Calculated properties

K2SrH2Br2 (space group P4/mmm) | AM05+U | orientationally averaged effective hole mass (harmonic average) 1.124 mₑ